{"compound": "orthorhombic SnAg₂TeS₂", "space_group": "Imm2", "system": "hole transport", "method": "HSE06 with spin–orbit coupling", "Seebeck coefficient (1e+18 cm⁻³ doping, 900 K) [uV/K]": 612, "Seebeck coefficient (1e+19 cm⁻³ doping, 900 K) [uV/K]": 455, "Seebeck coefficient (1e+20 cm⁻³ doping, 900 K) [uV/K]": 267, "Seebeck coefficient (1e+21 cm⁻³ doping, 900 K) [uV/K]": 120}